First-principles data

A Zn atom (with a share of the trapped electrons; neighbours O at 1.92, 1.95 and 2.41 Å; nearest metal Ga at 2.57 Å; 1.67 Å from the defect) at an O vacancy (charge 0; the missing O was bonded to 1 In, 2 Ga and 1 Zn; nearest metals Zn at 1.7 Å, Ga at 1.8 Å, Ga at 1.9 Å, In at 2.5 Å and Zn at 3.7 Å) in low-density amorphous structure of InGaZnO4 at 5.24 grams per cubic centimetre was studied in r²SCAN (remark: a learned potential made the glass), where its number of s electrons gained within the atom's sphere on introducing the defect equals 0.06.